According to r2SCAN+D3(BJ), Hf4ZrSe8Te2 (Cm, monoclinic) has a mean spacing of the layers of 6.362 Å. At the r2SCAN+D3(BJ) level, Mo2ReS4Se2 (Cm, monoclinic) shows a mean spacing of the layers of 6.219 Å. At the r2SCAN+D3(BJ) level, TaPdTe2 (P2_1/c, monoclinic) shows a mean spacing of the layers of 7.339 Å. At the r2SCAN+D3(BJ) level, KOsOCl4 (C2/m, monoclinic) shows a mean spacing of the layers of 5.789 Å. According to r2SCAN+D3(BJ), Pt4S2Se3Te3 (Cm, monoclinic) has a mean spacing of the layers of 10.34 Å. At the r2SCAN+D3(BJ) level, AsP3 (Cm) shows a mean spacing of the layers of 4.579 Å. At the r2SCAN+D3(BJ) level, ZrVSnSe6 (Cm) shows a mean spacing of the layers of 6.047 Å. According to r2SCAN+D3(BJ), TaTi2Sn2Se10 (C2/m, monoclinic) has a mean spacing of the layers of 6.087 Å. At the r2SCAN+D3(BJ) level, SnPtS3Se (Cm, monoclinic) shows a mean spacing of the layers of 5.750 Å. According to rVV10, NbMoS3Se (Cm) has a mean spacing of the layers of 6.200 Å. According to HSE06+D3, ZrSn2S2Se4 (Cm) has a mean spacing of the layers of 6.303 Å. According to HSE06+D3, Hf2ZrS2Se4 (C2/m, monoclinic) has a mean spacing of the layers of 6.260 Å. At the HSE06+D3 level, Sb2S3 (P2_1/c, monoclinic) shows a mean spacing of the layers of 5.040 Å. According to HSE06+D3, PbCdI4 (C2/m) has a mean spacing of the layers of 7.113 Å. At the r2SCAN+rVV10 level, NbCrS5 (P2_1/m, monoclinic) shows a mean spacing of the layers of 7.792 Å. According to r2SCAN+D3(BJ), InGa2TeSe2 (Cm, monoclinic) has a mean spacing of the layers of 8.368 Å.